DFT results

PBEsol predicts that Pb substituting for Ag in RbAg2PS2Se2 in C2 (1 in 8) has a substitution energy E$_{sub}$ of 0.59 eV.
PET-OMAD-S (machine-learned potential) gives substitutional Ge on the Bi site (Ge$_\text{Bi}$) in BiS$_4$ScTl$_2$ in P2/m, #10 (1 in 4) a substitution energy E$_{sub}$ of 0.50 eV.
r2SCAN+rVV10 predicts that substitutional Ir on the Al site (Ir$_\text{Al}$) in C11b AlCr$_2$ in I4/mmm, #139 (1 in 9) (remark: doubtful: it includes the strain energy of another functional's geometry) has a substitution energy E$_{sub}$ of 0.34 eV.
PBEsol predicts that substitutional Ir on the Ru site (Ir$_\text{Ru}$) in Ca$_2$La$_2$Ru in P2/m, #10 (1 in 6) has a substitution energy E$_{sub}$ of -0.87 eV.